Computed values

Calculations on the (0001) surface of ordered GaSe$_{0.5}$S$_{0.5}$ [P3m1, trigonal] with r²SCAN+rVV10 yield a surface energy of 0.1 J/m². Calculations on the (111) surface of ScZr3O [Pm-3m] with DFT-r2SCAN yield a surface energy of 1.6 J/m². With DFT-r2SCAN, we obtain for the (110) surface of barium hexaboride (BaB$_{6}$) [Pm-3m, cubic] a surface energy of 2.3 J/m². Calculations on the (0001) surface of InSb$_{2}$Te$_{4}$ [R-3m, rhombohedral] with r²SCAN+rVV10 yield a surface energy of 0.2 J/m². Calculations on the (100) surface of FeOF [P42/m] with r²SCAN+U yield a surface energy of 0.5 J/m². Calculations on the (10-17) surface of BiSbTe3 [R-3m] with r²SCAN+rVV10 yield a surface energy of 0.4 J/m². With r²SCAN+rVV10, we obtain for the (010) surface of La$_{3}$ZnO [Imma, orthorhombic] a surface energy of 1.0 J/m². Calculations on the (001) surface of CaScBi [I4/mmm, tetragonal] with DFT-r2SCAN yield a surface energy of 0.4 J/m².